Computed values

According to DFT (r2SCAN), OsTa$_{3}$ (space group Pm$\bar{3}$n, No. 223) has a density ρ of 17.94 g/cm³, an E$_{compound}$ − E$_{competing}$ phases of -68 meV atom⁻¹, a cohesive energy (E$_{coh}$) of 8.37 eV per atom and an electronic density of states at the Fermi level N(E$_{F}$) of 0.60 per eV per atom.